{"compound": "Si-O bond breaking by H2O, with assistance from H3PO4, in the water-solvated Si(OH)F2-OSiH3 cluster model of SiO2", "system": "associative pathway, 3 additional explicit waters, etchant concentration 1 mol/L", "method": "ωB97M-V/SMD//B3LYP-D4", "remark": "this method missed its lab check", "electronic energy of the adduct (third intermediate) referenced to the infinitely separated reactants [kJ/mol]": -24.3, "E_el(TS4, Si–O cleavage) − E_el(separated reactants) [kJ/mol]": -14.7, "electronic energy of the product complex relative to the isolated reactants [kJ/mol]": -28.3}
{"compound": "splitting of the Si–N linkage of Si(OSiH3)2(NH2)-NHSiH3 (a molecular model of silicon oxynitride) by the F⁻ anion in aqueous media", "system": "associative pathway, 3 additional explicit waters, etchant concentration 1 mol/L", "method": "ωB97M-V/SMD//B3LYP-D4", "remark": "this method missed its lab check", "electronic energy of the adduct (third intermediate) referenced to the infinitely separated reactants [kJ/mol]": -76.4, "ΔE_elec(separated reactants → TS4, H transfer) [kJ/mol]": -40.7, "electronic energy of INT4 (adduct) relative to the separated reactants [kJ/mol]": -50.2, "electronic energy of the fifth transition state relative to the separated reactants (H transfer) [kJ/mol]": -28.4, "relative electronic energy of adduct IM5 (separated reactants as zero) [kJ/mol]": -31.9, "electronic energy of the sixth transition state relative to the separated reactants (Si-N breaks) [kJ/mol]": -24.5}
{"compound": "the aqueous cleavage of the Si-N bond of Si(CH3)(NH2)2-NHSiH3 (a cluster model of SiCN) by H3PO4", "system": "3 further explicit waters, etchant at 1 mol/L, associative path", "method": "ωB97M-V/SMD//B3LYP-D4", "remark": "this method missed its lab check", "electronic energy of the adduct (third intermediate) referenced to the infinitely separated reactants [kJ/mol]": -112.9, "electronic energy of the fourth transition state relative to the separated reactants (2 H transfers) [kJ/mol]": -92.6, "electronic energy of INT4 (adduct) relative to the separated reactants [kJ/mol]": -133.4, "ΔE_elec(separated reactants → TS5, Si–N bond breaking) [kJ/mol]": -98.4, "electronic energy of the product complex relative to the isolated reactants [kJ/mol]": -178.0}
{"compound": "scission of the Si-N bond of SiF3-NHSiH3 (a Si3N4 model cluster) by NH2O⁻ in aqueous solution", "system": "associative pathway, 3 additional explicit waters, etchant concentration 1 mol/L", "method": "ωB97M-V/SMD//B3LYP-D4", "remark": "this method missed its lab check", "electronic energy of the adduct (third intermediate) referenced to the infinitely separated reactants [kJ/mol]": -109.3, "ΔE_elec(separated reactants → TS4, H transfer) [kJ/mol]": -106.5, "electronic energy of INT4 (adduct) relative to the separated reactants [kJ/mol]": -130.6, "electronic energy of the fifth transition state relative to the separated reactants (H transfer) [kJ/mol]": -117.1, "relative electronic energy of adduct IM5 (separated reactants as zero) [kJ/mol]": -168.2, "electronic energy of the product complex relative to the isolated reactants [kJ/mol]": -162.9}